Simulation summary

Within GGA-PBEsol, MgY2ScAs in P4/mmm is found to have a density of states within about 0.2 eV of the Fermi energy of 1.192 states/eV per atom, a G_VRH of 33.20 GPa, a VRH Young's modulus of 83.43 GPa, a single-crystal elastic constant C11 of 143.9 GPa, a single-crystal elastic constant C12 of 9.20 GPa and a single-crystal elastic constant C13 of 17.56 GPa.
Within r²SCAN+SOC, ZrAuIn in P63mc is found to have a density of states within about 0.2 eV of the Fermi energy of 0.269 states/eV per atom.
Within r²SCAN, IrAl7 in Pmmm is found to have a density of states within about 0.2 eV of the Fermi energy of 0.271 states/eV per atom.
MgScTi2N in P4/mmm was studied in optB88-vdW, where its density of states within about 0.2 eV of the Fermi energy equals 0.633 states/eV per atom.